Relaxed structures from a DFT study of Pd on Mo's site at the 1/2⟨111⟩ 71° mixed dislocation in Mo (Im-3m)

They can include metastable forms and reference structures, such as a clean host or a free molecule. Learned potentials proposed many of the starting structures, and made any amorphous part.

The defect in the dipole's cell (Mo608Pd), relaxed in PBEsol with the first 411 atoms held:
609
Lattice="37.2058 0 -0.4518 1.2365 31.0146 0.4354 0 0 8.1315" pbc="T T T"
Mo 25.064 1.937 -0.149
Mo 32.927 1.933 -0.083
Mo 28.993 4.07 -0.117
Mo 36.82 4.25 -0.085
Mo 21.181 4.267 -0.144
Mo 25.13 6.333 -0.12
Mo 32.86 6.316 -0.112
Mo 17.371 6.608 -0.111
Mo 28.992 8.49 -0.117
Mo 36.648 8.634 -0.127
Mo 21.357 8.67 -0.1
Mo 13.905 9.036 0.001
Mo 17.725 11.089 -0.047
Mo 14.124 13.567 0.037
Mo 17.855 15.637 0.018
Mo 10.41 11.468 0.111
Mo 10.399 15.875 0.106
Mo 6.924 9.01 0.228
Mo 6.688 13.537 0.182
Mo 22.271 30.952 0.219
Mo 3.434 6.584 0.337
Mo 3.089 11.046 0.273
Mo 30.23 30.675 0.32
Mo 3.693 2.279 0.429
Mo 7.634 4.643 0.438
Mo 38.205 30.953 0.424
Mo 7.77 0.3 0.521
Mo 15.705 0.194 0.643
Mo 11.747 2.535 0.604
Mo 19.779 2.158 0.719
Mo 15.888 4.507 0.737
Mo 11.963 6.821 0.708
Mo 27.685 1.873 0.775
Mo 35.569 2.031 0.842
Mo 31.592 4.093 0.797
Mo 23.794 4.17 0.767
Mo 27.705 6.286 0.785
Mo 35.445 6.386 0.794
Mo 19.969 6.503 0.786
Mo 31.546 8.502 0.784
Mo 23.896 8.584 0.795
Mo 16.336 8.886 0.841
Mo 20.198 10.967 0.831
Mo 16.582 13.432 0.902
Mo 5.072 28.987 0.946
Mo 9.275 9.206 1.041
Mo 12.848 11.391 0.952
Mo 9.16 13.642 1.036
Mo 12.898 15.846 0.98
Mo 16.654 17.957 0.961
Mo 9.136 18.08 1.014
Mo 5.331 20.204 1.024
Mo 12.914 20.298 0.997
Mo 16.745 22.435 0.993
Mo 9.094 22.517 1.004
Mo 5.196 24.632 0.994
Mo 12.935 24.733 1.003
Mo 16.847 26.849 1.021
Mo 9.049 26.926 0.991
Mo 12.955 29.146 1.013
Mo 5.542 11.198 1.137
Mo 5.418 15.718 1.07
Mo 20.862 28.861 1.069
Mo 24.936 30.825 1.146
Mo 6.079 6.699 1.244
Mo 1.978 8.735 1.219
Mo 2.253 4.361 1.279
Mo 32.871 30.719 1.268
Mo 2.436 0.066 1.365
Mo 6.379 2.417 1.367
Mo 36.948 28.74 1.36
Mo 10.411 0.344 1.469
Mo 10.405 4.759 1.465
Mo 18.37 0.067 1.57
Mo 22.428 2.039 1.639
Mo 14.434 2.425 1.569
Mo 30.302 1.872 1.702
Mo 26.396 4.1 1.68
Mo 34.199 4.157 1.712
Mo 18.549 4.379 1.656
Mo 30.28 6.28 1.691
Mo 22.553 6.41 1.687
Mo 14.726 6.717 1.691
Mo 26.442 8.519 1.693
Mo 34.1 8.553 1.686
Mo 18.83 8.77 1.719
Mo 22.694 10.862 1.719
Mo 15.277 11.234 1.798
Mo 19.039 13.299 1.776
Mo 19.135 17.845 1.843
Mo 11.562 9.219 1.891
Mo 11.65 13.653 1.893
Mo 7.902 15.827 1.942
Mo 15.384 15.757 1.855
Mo 11.649 18.09 1.903
Mo 15.437 20.244 1.889
Mo 7.852 20.278 1.916
Mo 19.283 22.349 1.888
Mo 3.993 22.384 1.915
Mo 11.648 22.529 1.905
Mo 7.78 24.703 1.9
Mo 15.511 24.686 1.909
Mo 3.821 26.769 1.873
Mo 19.46 26.752 1.932
Mo 11.648 26.949 1.905
Mo 7.714 29.086 1.871
Mo 15.577 29.082 1.937
Mo 7.973 11.368 1.982
Mo 4.231 13.387 2.03
Mo 4.138 17.908 1.959
Mo 23.527 28.731 1.992
Mo 0.83 6.478 2.149
Mo 4.482 8.855 2.097
Mo 0.609 10.919 2.105
Mo 27.591 30.718 2.084
Mo 1.02 2.149 2.216
Mo 4.919 4.491 2.198
Mo 8.834 6.815 2.218
Mo 35.532 30.827 2.206
Mo 5.109 0.192 2.293
Mo 9.07 2.532 2.331
Mo 13.05 0.301 2.416
Mo 17.114 2.289 2.507
Mo 13.177 4.653 2.495
Mo 25.064 1.937 2.562
Mo 32.927 1.933 2.628
Mo 28.993 4.07 2.593
Mo 36.82 4.25 2.625
Mo 21.181 4.267 2.567
Mo 25.13 6.333 2.59
Mo 32.86 6.316 2.599
Mo 17.371 6.608 2.6
Mo 28.992 8.49 2.594
Mo 36.648 8.634 2.584
Mo 21.357 8.67 2.61
Mo 13.905 9.036 2.712
Mo 17.725 11.089 2.663
Mo 14.124 13.567 2.748
Mo 17.855 15.637 2.729
Mo 2.414 28.87 2.735
Mo 10.41 11.467 2.822
Mo 10.399 15.875 2.816
Mo 6.629 18.014 2.839
Mo 14.158 18.044 2.789
Mo 17.947 20.157 2.78
Mo 10.383 20.311 2.812
Mo 6.541 22.465 2.813
Mo 14.199 22.5 2.805
Mo 18.088 24.609 2.811
Mo 10.36 24.739 2.807
Mo 6.441 26.862 2.786
Mo 14.244 26.919 2.819
Mo 10.339 29.147 2.796
Mo 6.924 9.01 2.939
Mo 6.688 13.537 2.893
Mo 18.212 28.98 2.86
Mo 22.271 30.952 2.93
Mo 3.434 6.584 3.047
Mo 3.089 11.046 2.983
Mo 30.23 30.675 3.031
Mo 3.693 2.279 3.139
Mo 7.634 4.643 3.148
Mo 38.205 30.953 3.135
Mo 7.77 0.3 3.232
Mo 11.747 2.535 3.315
Mo 15.705 0.194 3.353
Mo 19.779 2.158 3.43
Mo 15.888 4.507 3.448
Mo 11.963 6.821 3.419
Mo 27.685 1.873 3.485
Mo 31.592 4.093 3.508
Mo 23.794 4.17 3.477
Mo 27.705 6.286 3.495
Mo 35.445 6.386 3.505
Mo 19.969 6.503 3.497
Mo 31.546 8.502 3.495
Mo 23.896 8.584 3.505
Mo 20.198 10.967 3.542
Mo 35.569 2.031 3.553
Mo 16.336 8.886 3.552
Mo 16.582 13.432 3.612
Mo 12.848 11.391 3.662
Mo 9.16 13.642 3.746
Mo 12.898 15.846 3.691
Mo 16.654 17.957 3.672
Mo 9.136 18.08 3.725
Mo 5.331 20.204 3.735
Mo 12.914 20.298 3.707
Mo 16.745 22.435 3.704
Mo 9.094 22.517 3.714
Mo 5.196 24.632 3.704
Mo 12.935 24.733 3.714
Mo 16.847 26.849 3.732
Mo 9.049 26.926 3.701
Mo 5.072 28.987 3.657
Mo 12.955 29.146 3.724
Mo 9.274 9.205 3.752
Mo 5.542 11.198 3.848
Mo 5.418 15.718 3.78
Mo 20.862 28.861 3.78
Mo 1.978 8.735 3.929
Mo 24.936 30.825 3.857
Mo 2.253 4.361 3.99
Mo 6.079 6.699 3.954
Mo 32.871 30.719 3.978
Mo 2.436 0.066 4.075
Mo 6.379 2.417 4.078
Mo 36.948 28.74 4.071
Mo 10.411 0.344 4.179
Mo 10.405 4.759 4.176
Mo 18.37 0.067 4.28
Mo 22.428 2.039 4.349
Mo 14.434 2.425 4.279
Mo 30.302 1.872 4.413
Mo 26.396 4.1 4.39
Mo 34.199 4.157 4.423
Mo 18.549 4.379 4.367
Mo 30.28 6.28 4.402
Mo 22.553 6.41 4.398
Mo 14.726 6.717 4.402
Mo 26.442 8.519 4.404
Mo 34.1 8.553 4.396
Mo 18.83 8.77 4.429
Mo 22.694 10.862 4.429
Mo 15.277 11.234 4.509
Mo 19.039 13.299 4.487
Mo 11.562 9.219 4.602
Mo 11.65 13.653 4.603
Mo 15.384 15.757 4.565
Mo 19.135 17.845 4.553
Mo 11.649 18.09 4.613
Mo 15.437 20.244 4.6
Mo 7.852 20.278 4.627
Mo 19.283 22.349 4.599
Mo 3.993 22.384 4.626
Mo 11.648 22.529 4.616
Mo 7.78 24.703 4.61
Mo 15.511 24.686 4.619
Mo 3.821 26.769 4.584
Mo 19.46 26.752 4.642
Mo 11.648 26.949 4.616
Mo 7.714 29.086 4.581
Mo 15.577 29.082 4.647
Mo 7.973 11.368 4.693
Mo 4.231 13.387 4.741
Mo 7.902 15.827 4.653
Mo 4.138 17.908 4.669
Mo 23.527 28.731 4.703
Mo 4.482 8.855 4.808
Mo 0.609 10.919 4.816
Mo 27.591 30.718 4.794
Mo 1.02 2.149 4.926
Mo 4.919 4.491 4.909
Mo 0.83 6.478 4.86
Mo 8.834 6.815 4.928
Mo 35.532 30.827 4.917
Mo 5.109 0.192 5.004
Mo 9.07 2.532 5.041
Mo 13.05 0.301 5.126
Mo 17.114 2.289 5.218
Mo 13.177 4.653 5.205
Mo 25.064 1.937 5.272
Mo 32.927 1.933 5.338
Mo 28.993 4.07 5.304
Mo 36.82 4.25 5.336
Mo 21.181 4.267 5.277
Mo 25.13 6.333 5.301
Mo 32.86 6.316 5.309
Mo 17.371 6.608 5.31
Mo 28.992 8.49 5.304
Mo 36.648 8.634 5.294
Mo 21.357 8.67 5.321
Mo 13.905 9.036 5.422
Mo 17.725 11.089 5.374
Mo 17.855 15.637 5.439
Mo 2.414 28.87 5.445
Mo 10.41 11.467 5.532
Mo 14.124 13.567 5.459
Mo 10.399 15.875 5.527
Mo 14.158 18.044 5.5
Mo 17.947 20.157 5.49
Mo 10.383 20.311 5.522
Mo 6.541 22.465 5.524
Mo 14.199 22.5 5.516
Mo 18.088 24.609 5.522
Mo 10.36 24.739 5.518
Mo 6.441 26.862 5.497
Mo 14.244 26.919 5.529
Mo 10.339 29.147 5.507
Mo 6.924 9.01 5.649
Mo 6.688 13.537 5.603
Mo 6.629 18.014 5.55
Mo 18.212 28.98 5.57
Mo 22.271 30.952 5.64
Mo 3.089 11.046 5.694
Mo 30.23 30.675 5.741
Mo 3.693 2.279 5.85
Mo 3.434 6.584 5.758
Mo 38.205 30.953 5.845
Mo 7.77 0.3 5.942
Mo 7.634 4.642 5.859
Mo 11.747 2.535 6.025
Mo 15.705 0.194 6.064
Mo 19.779 2.158 6.14
Mo 11.963 6.821 6.129
Mo 27.685 1.873 6.196
Mo 31.592 4.093 6.218
Mo 23.794 4.17 6.188
Mo 15.888 4.507 6.158
Mo 27.705 6.286 6.206
Mo 35.445 6.386 6.215
Mo 19.969 6.503 6.207
Mo 31.546 8.502 6.205
Mo 23.896 8.584 6.216
Mo 35.569 2.031 6.263
Mo 16.336 8.886 6.262
Mo 20.198 10.967 6.252
Mo 16.582 13.432 6.323
Mo 12.848 11.39 6.373
Mo 12.898 15.846 6.401
Mo 16.654 17.957 6.382
Mo 9.136 18.08 6.435
Mo 5.331 20.204 6.445
Mo 12.914 20.298 6.418
Mo 16.745 22.435 6.415
Mo 9.094 22.517 6.425
Mo 5.196 24.632 6.415
Mo 12.935 24.733 6.424
Mo 16.847 26.849 6.442
Mo 9.049 26.926 6.412
Mo 5.072 28.987 6.367
Mo 12.955 29.146 6.434
Mo 9.274 9.206 6.463
Mo 9.16 13.642 6.457
Mo 5.418 15.718 6.491
Mo 20.862 28.861 6.49
Mo 1.978 8.735 6.64
Mo 5.542 11.198 6.558
Mo 24.936 30.826 6.567
Mo 2.253 4.361 6.7
Mo 6.079 6.699 6.665
Mo 32.871 30.719 6.689
Mo 2.436 0.066 6.786
Mo 6.379 2.417 6.789
Mo 36.948 28.74 6.781
Mo 10.411 0.344 6.89
Mo 10.405 4.758 6.887
Mo 18.37 0.067 6.991
Mo 14.434 2.425 6.99
Mo 30.302 1.872 7.124
Mo 22.428 2.039 7.06
Mo 26.396 4.1 7.101
Mo 34.199 4.157 7.134
Mo 18.549 4.379 7.078
Mo 30.28 6.28 7.113
Mo 22.553 6.41 7.109
Mo 14.726 6.717 7.113
Mo 26.442 8.519 7.115
Mo 34.1 8.553 7.107
Mo 18.83 8.77 7.14
Mo 22.694 10.862 7.14
Mo 15.277 11.234 7.22
Mo 19.039 13.299 7.198
Mo 11.562 9.219 7.313
Mo 11.65 13.653 7.314
Mo 15.384 15.757 7.276
Mo 19.135 17.845 7.264
Mo 11.649 18.09 7.324
Mo 15.437 20.244 7.311
Mo 7.852 20.278 7.338
Mo 19.283 22.349 7.31
Mo 3.993 22.384 7.337
Mo 11.648 22.529 7.327
Mo 7.78 24.703 7.321
Mo 15.511 24.686 7.33
Mo 3.821 26.769 7.295
Mo 11.648 26.949 7.327
Mo 7.714 29.086 7.292
Mo 7.973 11.368 7.404
Mo 7.902 15.827 7.364
Mo 4.138 17.908 7.38
Mo 19.46 26.752 7.353
Mo 23.527 28.731 7.413
Mo 15.577 29.082 7.358
Mo 4.482 8.855 7.519
Mo 0.609 10.919 7.527
Mo 4.231 13.387 7.452
Mo 27.591 30.718 7.504
Mo 1.02 2.149 7.637
Mo 4.919 4.491 7.62
Mo 0.83 6.478 7.571
Mo 8.834 6.815 7.639
Mo 35.532 30.827 7.627
Mo 5.109 0.192 7.715
Mo 13.05 0.301 7.837
Mo 9.07 2.532 7.752
Mo 17.114 2.289 7.929
Mo 13.177 4.653 7.916
Mo 14.158 18.044 8.211
Mo 17.947 20.157 8.201
Mo 10.383 20.311 8.233
Mo 6.541 22.465 8.235
Mo 14.199 22.5 8.227
Mo 18.088 24.609 8.233
Mo 10.36 24.739 8.229
Mo 6.441 26.862 8.208
Mo 14.244 26.919 8.24
Mo 2.414 28.87 8.156
Mo 10.339 29.147 8.218
Mo 6.629 18.014 8.261
Mo 18.212 28.98 8.281
Mo 36.503 13.111 -0.171
Mo 32.737 15.193 -0.151
Mo 32.788 10.741 -0.128
Mo 25.203 10.775 -0.101
Mo 28.993 12.931 -0.115
Mo 21.506 13.174 -0.054
Mo 25.26 15.266 -0.068
Mo 28.968 17.321 -0.088
Mo 21.604 17.72 0.01
Mo 25.366 19.785 -0.006
Mo 21.812 22.249 0.069
Mo 25.915 24.298 0.094
Mo 22.092 26.64 0.132
Mo 2.949 15.581 0.201
Mo 26.207 28.594 0.22
Mo 30.236 26.257 0.322
Mo 34.262 28.602 0.421
Mo 34.558 24.318 0.545
Mo 35.221 15.301 0.719
Mo 31.464 17.414 0.728
Mo 35.111 19.823 0.663
Mo 31.361 21.754 0.729
Mo 27.726 10.72 0.792
Mo 35.309 10.815 0.765
Mo 31.505 12.94 0.775
Mo 23.986 13.062 0.827
Mo 27.735 15.157 0.813
Mo 27.84 19.629 0.797
Mo 20.32 15.509 0.894
Mo 24.063 17.587 0.885
Mo 24.309 22.132 0.944
Mo 20.444 20.052 0.957
Mo 1.457 22.284 1.023
Mo 20.672 24.515 1.002
Mo 1.183 26.657 0.961
Mo 1.666 17.776 1.084
Mo 28.659 24.222 1.094
Mo 24.754 26.513 1.052
Mo 1.772 13.242 1.159
Mo 28.894 28.484 1.184
Mo 33.005 26.373 1.35
Mo 37.55 19.973 1.521
Mo 37.206 24.435 1.454
Mo 37.69 15.439 1.59
Mo 33.951 17.478 1.613
Mo 33.707 22.018 1.566
Mo 30.257 10.708 1.687
Mo 26.483 12.976 1.712
Mo 34.011 13.005 1.659
Mo 30.242 15.143 1.684
Mo 26.52 17.457 1.749
Mo 30.241 19.551 1.704
Mo 22.787 15.383 1.769
Mo 22.916 19.931 1.833
Mo 26.741 21.983 1.784
Mo 23.27 24.411 1.898
Mo 27.464 26.369 2.01
Mo 31.57 28.486 2.166
Mo 31.796 24.186 2.272
Mo 35.723 26.528 2.3
Mo 36.156 22.163 2.405
Mo 36.504 13.111 2.539
Mo 32.732 15.206 2.55
Mo 36.408 17.633 2.472
Mo 32.665 19.647 2.525
Mo 32.788 10.74 2.582
Mo 25.204 10.777 2.609
Mo 28.991 12.928 2.596
Mo 25.257 15.261 2.642
Mo 28.993 17.365 2.606
Mo 29.083 21.802 2.607
Mo 21.506 13.175 2.656
Mo 21.603 17.719 2.72
Mo 25.381 19.786 2.689
Mo 2.824 20.099 2.847
Mo 21.812 22.249 2.779
Mo 25.916 24.304 2.805
Mo 2.604 24.54 2.802
Mo 22.093 26.64 2.842
Mo 2.949 15.581 2.911
Mo 26.208 28.592 2.931
Mo 30.236 26.258 3.034
Mo 34.261 28.6 3.132
Mo 34.56 24.322 3.258
Mo 35.222 15.299 3.431
Mo 35.082 19.82 3.375
Mo 27.727 10.72 3.503
Mo 35.309 10.816 3.475
Mo 31.505 12.938 3.485
Mo 23.986 13.063 3.539
Mo 27.749 15.186 3.525
Mo 31.479 17.375 3.464
Mo 27.796 19.625 3.539
Mo 31.365 21.815 3.46
Mo 20.321 15.51 3.604
Mo 24.062 17.589 3.595
Mo 20.445 20.051 3.667
Mo 24.309 22.133 3.655
Mo 1.456 22.284 3.735
Mo 20.672 24.515 3.712
Mo 1.182 26.657 3.672
Mo 1.664 17.776 3.795
Mo 28.688 24.179 3.801
Mo 24.753 26.512 3.762
Mo 1.77 13.243 3.869
Mo 28.895 28.482 3.897
Mo 33.007 26.38 4.056
Mo 37.551 19.973 4.229
Mo 37.207 24.435 4.164
Mo 37.689 15.438 4.3
Mo 33.95 17.486 4.32
Mo 33.714 22.009 4.275
Mo 30.258 10.709 4.398
Mo 26.483 12.976 4.42
Mo 34.011 13.005 4.368
Mo 30.24 15.143 4.392
Mo 30.222 19.549 4.362
Mo 22.787 15.384 4.48
Mo 26.519 17.448 4.455
Mo 22.918 19.931 4.541
Mo 26.747 21.993 4.494
Mo 23.271 24.411 4.608
Mo 27.466 26.362 4.716
Mo 31.571 28.488 4.879
Mo 31.827 24.227 4.98
Mo 35.722 26.528 5.011
Mo 36.156 22.163 5.116
Mo 36.407 17.631 5.182
Mo 32.789 10.74 5.293
Mo 25.204 10.776 5.32
Mo 28.991 12.93 5.306
Mo 36.503 13.11 5.251
Mo 32.746 15.177 5.261
Mo 29.008 17.403 5.342
Mo 32.623 19.65 5.267
Mo 29.086 21.738 5.337
Mo 21.505 13.174 5.366
Mo 25.258 15.263 5.354
Mo 21.601 17.72 5.431
Mo 25.352 19.788 5.4
Mo 21.81 22.25 5.49
Mo 25.918 24.3 5.519
Mo 2.605 24.541 5.513
Mo 2.95 15.581 5.622
Mo 2.825 20.1 5.557
Mo 22.092 26.64 5.553
Mo 26.207 28.594 5.641
Mo 30.235 26.257 5.745
Mo 34.261 28.602 5.843
Mo 34.561 24.317 5.969
Mo 35.219 15.305 6.141
Mo 35.096 19.819 6.07
Mo 27.727 10.721 6.213
Mo 35.31 10.814 6.186
Mo 31.504 12.941 6.196
Mo 23.987 13.063 6.248
Mo 27.744 15.172 6.226
Mo 31.503 17.331 6.158
Mo 27.732 19.624 6.234
Mo 31.387 21.86 6.168
Mo 20.321 15.509 6.314
Mo 24.063 17.587 6.306
Mo 20.444 20.052 6.378
Mo 24.308 22.133 6.365
Mo 1.456 22.284 6.444
Mo 20.672 24.515 6.423
Mo 1.183 26.657 6.382
Mo 1.663 17.776 6.505
Mo 28.679 24.184 6.493
Mo 24.753 26.512 6.472
Mo 1.771 13.242 6.579
Mo 28.894 28.481 6.605
Mo 33.009 26.378 6.774
Mo 37.55 19.973 6.94
Mo 37.206 24.436 6.874
Mo 37.691 15.437 7.01
Mo 33.949 17.484 7.032
Mo 33.714 22.001 6.985
Mo 30.257 10.708 7.108
Mo 26.482 12.974 7.131
Mo 34.012 13.004 7.081
Mo 30.241 15.143 7.103
Pd 30.23 19.528 7.101
Mo 22.785 15.382 7.19
Mo 26.521 17.454 7.168
Mo 26.74 21.974 7.204
Mo 22.917 19.93 7.254
Mo 23.271 24.412 7.32
Mo 27.463 26.368 7.424
Mo 31.571 28.485 7.59
Mo 31.803 24.19 7.711
Mo 35.722 26.528 7.723
Mo 36.156 22.164 7.826
Mo 36.407 17.631 7.892
Mo 32.729 19.648 7.961
Mo 29.059 21.849 8.028
Mo 2.605 24.54 8.224
Mo 2.826 20.1 8.268
